Calculated properties

Task: estimate the r2SCAN+U result for CrNbO₆Zr in #102.
Answer: effective mass of electrons 1.50 m_0